First-principles data

When Bi2O3 (monoclinic, P21/c) is measured, the cohesive energy is 3.573 eV per atom (0 K). When Bi2O3 (α (bismite), P21/c) is measured, the density is 9.371 g/cm³ (298 K, X-ray density). r²SCAN predicts that HP-bismuth oxide has a density ρ of 9.64 g/cm^3, an energy relative to competing phases of 35 meV/atom and a cohesion energy of 3.87 eV atom⁻¹.